Simulation summary

Q: What does r2SCAN give for a Ta_{i} center in zircon-type ZrSiO4 (remark: this charge state isn't settled)?
A: The net atomic charge of Ta from Bader analysis, defect charge state -2 is 0.83 e and the net atomic charge of Ta from Bader analysis, defect charge state -3 is 0.62 e.